{"compound": "net ALD reaction MoF₆(g) + 3/2 SiH₄(g) → Mo(s) + 3 H₂(g) + 3/2 SiF₄(g)", "method": "r2SCAN+rVV10//rev-vdW-DF2", "remark": "this method missed its lab check, putting depositions too far uphill", "reaction energy (electronic) [eV]": -6.76, "free energy change of the reaction at 200 °C, 1 bar of each gas [eV]": -7.83, "free energy change of the reaction at 300 °C, 1 bar of each gas [eV]": -8.04, "free energy change of the reaction at 400 °C, 1 bar of each gas [eV]": -8.25}
{"compound": "the reaction Ru(CO)5(g) → Ru(s) + 5 CO(g)", "method": "rev-vdW-DF2", "remark": "this method missed its lab check, putting depositions too far uphill", "reaction energy (electronic) [eV]": 3.42, "free energy change of the reaction at 200 °C, 1 bar of each gas [eV]": 0.50, "free energy change of the reaction at 300 °C, 1 bar of each gas [eV]": -0.06, "free energy change of the reaction at 400 °C, 1 bar of each gas [eV]": -0.60}